{"compound": "RbAg4Br7 (rubidium silver bromide)", "space_group": "Immm, no. 71", "method": "r²SCAN+rVV10", "average partial charge on rubidium by Bader partitioning [e]": 0.88, "average partial charge on silver by Bader partitioning [e]": 0.60, "average partial charge on bromine by Bader partitioning [e]": -0.47}
{"compound": "YbMn2 intermetallic", "space_group": "Ama2, no. 40", "method": "r2SCAN meta-GGA", "average partial charge on ytterbium by Bader partitioning [e]": 1.16, "average partial charge on manganese by Bader partitioning [e]": -0.58}
{"compound": "YScRuSi2 (yttrium scandium ruthenium silicide)", "space_group": "I-4m2, no. 119", "method": "r2SCAN meta-GGA", "average partial charge on yttrium by Bader partitioning [e]": 1.67, "average partial charge on scandium by Bader partitioning [e]": 1.49, "average partial charge on ruthenium by Bader partitioning [e]": -1.09, "average partial charge on silicon by Bader partitioning [e]": -1.04}
{"compound": "Hf2Rh5Pt", "space_group": "Pbam", "method": "r2SCAN meta-GGA", "average partial charge on hafnium by Bader partitioning [e]": 1.82, "average partial charge on rhodium by Bader partitioning [e]": -0.55, "average partial charge on platinum by Bader partitioning [e]": -0.91}
{"compound": "NiCu intermetallic", "space_group": "Pmma, no. 51", "method": "r2SCAN meta-GGA", "average partial charge on nickel by Bader partitioning [e]": -0.03, "average partial charge on copper by Bader partitioning [e]": 0.03}
{"compound": "AsPPt", "space_group": "P213, no. 198", "method": "r2SCAN meta-GGA", "average partial charge on platinum by Bader partitioning [e]": -0.26, "average partial charge on arsenic by Bader partitioning [e]": 0.23, "average partial charge on phosphorus by Bader partitioning [e]": 0.03}
{"compound": "Hf2Pd3Cu2 intermetallic", "space_group": "C2/m, no. 12", "method": "r2SCAN meta-GGA", "average partial charge on hafnium by Bader partitioning [e]": 1.67, "average partial charge on palladium by Bader partitioning [e]": -0.78, "average partial charge on copper by Bader partitioning [e]": -0.51}
{"compound": "Cs2InSn2Br7 (cesium indium tin bromide)", "space_group": "I4/mmm, no. 139", "method": "r²SCAN+rVV10", "average partial charge on cesium by Bader partitioning [e]": 0.87, "average partial charge on indium by Bader partitioning [e]": 0.83, "average partial charge on tin by Bader partitioning [e]": 1.17, "average partial charge on bromine by Bader partitioning [e]": -0.70}